Computed values

At the HSE03 level, CoPdSn4 in P4/mmm shows a density of states within about 0.2 eV of the Fermi energy of 0.356 states/eV per atom.

According to MS-B86bl, Rh7Ga in Fm-3m (remark: doubtful: it includes the strain energy of another functional's geometry) has an enthalpy of formation of -0.18 eV atom⁻¹.

According to HSE, ordered CdSe0.5Te0.5 in I-42d (at 1 GPa) (remark: without LO-TO splitting) has a highest phonon wavenumber at q = 0 (without LO–TO splitting) of 184 1/cm.

According to SCAN+rVV10, Mo2Ti3Mn in R-3m (with the lattice vectors of Ta2Ti3Mn) has a density of states within about 0.2 eV of the Fermi energy of 0.981 states/eV per atom.